Computed values

When hfac* + CH3OH* → Hhfac* + CH3O* on Ir(100) (Hhfac: hexafluoroacetylacetone (enol), hfac: hexafluoroacetylacetonate) is calculated with RPBE//rev-vdW-DF2, the activation energy Ea (reference: reactants adsorbed separately) is 0.83 eV.
When the reaction Ru(cod)(CO)3* + O* → Ru(CO)3* + cyclo[CH(O)CH2CH2CHCHCH2CH2CH]* on Ru(0001) precovered with 7.5 O per nm² (1.59 nm² cell, cod: 1,5-cyclooctadiene) is calculated with rev-vdW-DF2 (remark: this method missed its lab check on clean surfaces' barriers; a ligand is bound by another atom than usual; the barrier may be far too high, as the path may not begin at the reactant's lowest pose; the path's real top is probably higher; only an estimate, as no saddle converged), the activation energy Ea (reference: reactants adsorbed separately) is 3.78 eV.
We ran optB88-vdW//rev-vdW-DF2 on the RhCl(CO)2* + H* → Rh(CO)2* + HCl* step on the (100) surface of Rh (remark: the same calculation in rev-vdW-DF2 missed its lab check; close to its periodic image, so may depend on the cell's size; the path's real top is probably higher; only an estimate, as no saddle converged; a reactant or product has no intact minimum) and found that its activation energy Ea (reference: reactants adsorbed separately) is 1.48 eV.